Computed values

We ran r2SCAN+rVV10 on Cs$_3$MgI$_4$Br (#140) and found that its net spin moment is 0.0 μB per atom.